NiCoCr2Ta2 (Amm2) / r2SCAN / volume 13.2 Å³/atom
Fe2DyGe2 (I4/mmm) / r2SCAN / mean Bader charge (Dy) 1.58 e / mean Bader charge (Fe) 0.17 e / mean Bader charge (Ge) -0.96 e